{"compound": "NaAgZnSnS4", "space_group": "I-4", "method": "r²SCAN", "atomic volume [Å^3/atom]": 23.7}